zinc-blende AlAs [F-43m], -0.75% uniaxial strain along [111] / GFN1-xTB (tight binding) / lowest optical phonon frequency at Γ (imaginary shown as negative) 339.2 cm^-1